| Compound | Symmetry | Functional | Gravimetric heat capacity at constant volume (298 K) [J g⁻¹ K⁻¹] |
|---|---|---|---|
| orthorhombic Ag2BaGeSe4 | I222, orthorhombic | r2SCAN+rVV10 | 0.259 |
| orthorhombic Ba2GeO4 | Pnma, orthorhombic | DFT (r2SCAN) | 0.347 |
| orthorhombic Sn2Pd2NbSc | Pmn21, orthorhombic | DFT (r2SCAN) | 0.241 |
| orthorhombic H2S | Pbcm, orthorhombic | r2SCAN+rVV10 | 1.32 |
| β-Li3PO4 | - | DFT (r2SCAN) | 1.11 |
| alpha-CoI2 | - | r2SCAN+U+rVV10 | 0.234 |
| hexagonal Eu4OCl6 | P63mc, hexagonal | r2SCAN+rVV10 | 0.310 |
| MnInVF6 | C2 | r2SCAN+U | 0.583 |
| rhombohedral Ba2CaB2O6 | R-3m, rhombohedral | DFT (r2SCAN) | 0.444 |
| cubic UCs2Br6 | Fm-3m, cubic | r2SCAN+U | 0.224 |
| tetragonal Zn2K2RbF7 | I4/mmm, tetragonal | DFT (r2SCAN) | 0.636 |
| CaMn2F6 | P42/mnm | r2SCAN+U | 0.747 |
| CaAgF4 | I4/mcm | DFT (r2SCAN) | 0.588 |
| rhombohedral Cr3GaZn2Se8 | R-3m, rhombohedral | DFT (r2SCAN) | 0.332 |
| triclinic CsHIF7 | P-1, triclinic | DFT (r2SCAN) | 0.501 |
| orthorhombic TaAg3Se2S2 | Cmm2, orthorhombic | r2SCAN+rVV10 | 0.257 |
| monoclinic KLiPO3F·H2O | P21/c, monoclinic | DFT (r2SCAN) | 0.958 |
| Ca6Bi2AsP | P21/c | r2SCAN+rVV10 | 0.310 |
| MgBeSn2P4 | I-4 | DFT (r2SCAN) | 0.432 |
| monoclinic ScBiK2Te4 | P2/m, monoclinic | r2SCAN+rVV10 | 0.231 |
| orthorhombic ordered Mg0.25Cd0.75O | Pmmm, orthorhombic | DFT (r2SCAN) | 0.406 |
| tetragonal AlInBaTe4 | P4/nbm, tetragonal | r2SCAN+rVV10 | 0.212 |
| rhombohedral GaNb3P6O24 | R3, rhombohedral | DFT (r2SCAN) | 0.591 |
| monoclinic CuP2O6 | C2/c, monoclinic | DFT (r2SCAN) | 0.642 |
| orthorhombic BeCs2F4 | Pnma, orthorhombic | DFT (r2SCAN) | 0.413 |
| Ca2ZnSbAs | P21/m | r2SCAN+rVV10 | 0.348 |
| orthorhombic MgEuH4 | Cmc21, orthorhombic | DFT (r2SCAN) | 0.417 |
| BiNiO3 | R3 | r2SCAN+U | 0.325 |
| monoclinic Fe2F5·2H2O | C2/c, monoclinic | r2SCAN+U | 0.917 |
| BaAl2Sb2O7 | R32 | DFT (r2SCAN) | 0.404 |
| orthorhombic YbBr2 | Pbca, orthorhombic | r2SCAN+rVV10 | 0.220 |
| hexagonal Y3NaSiS7 | P63, hexagonal | DFT (r2SCAN) | 0.491 |